Crystal & Space group & Method & Average Bader charge of Sr [e] & Average Bader charge of Ni [e] & Average Bader charge of Co [e] & Average Bader charge of F [e] \\
\hline
SrNiCoF6 & P-31c & r²SCAN+U & 1.75 & 1.49 & 1.54 & -0.80 \\